1. the gas-phase dissociation LuF3 → LuF2 + F: CCSD(T)//ωB97X-D3(BJ) (remark: not checked against measurements) BDE at 0 K 6.48 eV
2. gas-phase reaction RuCp2 + H2O → RuCp(OH) + CpH: transition-state theory on PBE0-D3(BJ) (remark: not checked against measurements; the saddle lies below the separated products; the barrier from the reactants' complex may be much higher) log10 of the pseudo-first-order rate coefficient (s⁻¹) at 200 °C under 100 Pa of the co-reactant -19.9, log10 of the pseudo-first-order rate coefficient (s⁻¹) at 300 °C under 100 Pa of the co-reactant -15.3, log10 of the pseudo-first-order rate coefficient (s⁻¹) at 400 °C under 100 Pa of the co-reactant -12.4
3. gas-phase reaction MnCp(CO)2(CNMe) → MnCp(CO)2 + CNMe, CNMe: methyl isocyanide: CCSD(T)//PBE0-D3(BJ) (remark: a ground state's spin is unsure) reaction enthalpy for bond cleavage at 298 K 227.5 kJ mol⁻¹
4. EtI adsorbed on Si(100)-(2×1), with one H on each dimer atom, coverage 0.85 per nm², intact: RPBE-D3//r²SCAN+rVV10 (remark: not checked against measurements) adsorption energy, defined as E(adsorbate/surface) − E(surface) − E(free adsorbate) -0.30 eV
5. dissociative electron ionisation of an isolated NiCl molecule (products: Ni, Cl⁺, 2 e⁻): PBE0-D3(BJ)//ωB97X-D3(BJ) (remark: not checked against measurements; the double hybrid and the other functionals disagree) thermodynamic threshold energy at 0 K 16.72 eV
6. the reaction RhO(chd)* → Rh(chd)* + O* on Rh(211), chd: 1,3-cyclohexadiene: r²SCAN+rVV10//rev-vdW-DF2 (remark: the same calculation in rev-vdW-DF2 missed its lab check; the slab's lower magnetic state isn't used) forward activation barrier from the adsorbed reactant 0.14 eV
7. Ir in Fm-3m, free-standing [110] NW (diameter 0.82 nm), 10 atoms per repeat, 300 K, current along the wire: PBEsol on rescaled r²SCAN geometries (remark: not checked against measurements; functionals differ widely on its moments) G_ball 12.9 G₀, G_ballistic/A 1.92 ×10¹⁵ S/m², Sharvin conductance per unit area relative to the bulk value 0.939, conductivity ratio σ/σ_bulk assuming equal, constant relaxation times 0.391
8. Mo in Im-3m, jump of one solute Ga atom into a neighboring Mo vacancy, 2.73 Å jump with fractional vector 0.5, 0.5, 0.5: LAK + a wind-force scattering model (remark: the same calculation in r2SCAN missed its lab check; its sign is often wrong in transition metals) K (= Z*_w·ρ, j ∥ jump direction, negative along the electron flow) 41 μΩ cm